Q: What does PBEsol give for a neutral Sb antisite on the In site (site 2 of 2) in indium aluminum antimonide (InAl2Sb3) (space group No. 6) (48-atom cell, μi = μi(pure element))?
A: The formation energy is 1.39 eV.

Task: estimate the r2SCAN+D3(BJ) result for Mo3VS6Se2 (space group No. 6).
Answer: density of states within about 0.4 eV of the Fermi level 0.302 states/eV per atom

Q: What does HISS give for In substituting for Ca in a sheet of CaTlBr3 (1 in 6)?
A: The ionization energy is 5.24 eV.

Q: What does PET-OMAD-S (machine-learned potential) give for silver thallium oxide (AgTlO2) (space group No. 166)?
A: The volume is 16.1 Å³ per atom.

Q: What does HSE06 give for cadmium zinc sulfide (Cd4ZnS5) (space group No. 8)?
A: The theoretical widest gap near the Fermi level is 2.231 eV and the theoretical gap between filled and empty levels is 2.231 eV.

Task: estimate the r²SCAN result for a neutral Mg-site vacancy in Mg-Nb-Ga compound MgNbGa2 (space group No. 123) (32-atom host supercell).
Answer: mean outward shift of the defect site's first shell of neighbours -0.075 Å and largest shift of a host atom 0.108 Å

Task: estimate the HSE06 result for Ca incorporated on the Mg sublattice in chalcopyrite MgSiAs2 (sublattice concentration 1/16) (remark: doubtful: it includes the strain energy of another functional's geometry).
Answer: substitution energy -0.27 eV

Task: estimate the r²SCAN result for Ag incorporated on the Cd sublattice (site 3 of 3) in cadmium gallium hafnium oxide (Cd3Ga2HfO8) (space group No. 1) (sublattice concentration 1/6).
Answer: net spin moment of the cell 1 μB and largest spin moment on one atom 0.357 μB

Task: estimate the B3PW91 result for strontium tin sulfide (Sr2SnS3) (space group No. 15).
Answer: onset of strong absorption (10 per μm) 3.125 eV, reflectance at 589 nm 21.43 %, refractive index at 589 nm 2.724, extinction coefficient at 589 nm 0.000, refractive index at 193 nm 1.670 and extinction coefficient at 193 nm 1.755

Q: What does HSE06 give for a neutral Y interstitial in Be2Y2SiO7 (space group P-421m) (48-atom cell, from the pure elements) (remark: doubtful: it includes the strain energy of another functional's geometry)?
A: The formation energy is 8.09 eV.

Task: estimate the PET-OMat-S (machine-learned potential) result for Mg incorporated on the Li sublattice (site 3 of 3) in lithium niobium oxide (Li2NbO3) (space group No. 12) (sublattice concentration 1/12).
Answer: substitution energy -0.07 eV

Task: estimate the HSE06 result for FeRuCoNi (space group Fmmm).
Answer: theoretical band gap 0.00 eV